DFT results

Q: What does B2GP-PLYP-D3(BJ)//ωB97X-D3(BJ) give for the gas-phase dissociative ionization e⁻ + CH2FCN → CH2CN⁺ + F + 2 e⁻ (parent molecule: fluoroacetonitrile) (remark: this method's mean absolute error is over its lab check's limit)?
A: The thermochemical threshold at 0 K is 14.34 eV.

Q: What does ωB97M-V//ωB97X-D3(BJ) give for Cl⁺ fragment ion production via e⁻ + IrCl2(NH2) → IrCl(NH2) + Cl⁺ + 2e⁻ in the gas phase (remark: not checked against measurements; includes a large, rough spin-orbit shift; a ground state's spin is unsure)?
A: The thermochemical threshold at 0 K is 16.07 eV.

Q: What does PBE0-D3(BJ)//ωB97X-D3(BJ) give for the gas-phase dissociative ionization e⁻ + NbOCl3 → NbCl3 + O⁺ + 2 e⁻ (remark: not checked against measurements)?
A: The thermochemical threshold at 0 K is 21.12 eV.

Q: What does CCSD(T)//ωB97X-D3(BJ) give for the gas-phase dissociative electron attachment e⁻ + SiMe2F → SiMe2⁻ + F (remark: not checked against measurements)?
A: The thermochemical threshold at 0 K is 5.04 eV.

Q: What does CCSD(T)//ωB97X-D3(BJ) give for the gas-phase ion-pair formation e⁻ + HfCl2(OMe) → HfCl(OMe)⁺ + Cl⁻ + e⁻ (remark: not checked against measurements)?
A: The thermochemical threshold at 0 K is 8.46 eV.

Task: estimate the B2GP-PLYP-D3(BJ)//ωB97X-D3(BJ) result for the AlCl(OH2) + Cl⁻ channel of DEA to gaseous AlCl2(OH2) (remark: not checked against measurements).
Answer: thermochemical threshold at 0 K -0.02 eV

Q: What does PBE0-D3(BJ)//ωB97X-D3(BJ) give for the gas-phase ion-pair formation e⁻ + Ir(OAc) → Ir⁺ + OAc⁻ + e⁻ (remark: not checked against measurements; a ground state's spin is unsure)?
A: The thermochemical threshold at 0 K is 8.76 eV.

Q: What does r²SCAN-D4//ωB97X-D3(BJ) give for the reaction WO2Cl(g) + e⁻ → WO2⁺(g) + Cl⁻(g) + e⁻ (remark: not checked against measurements)?
A: The thermochemical threshold at 0 K is 10.10 eV.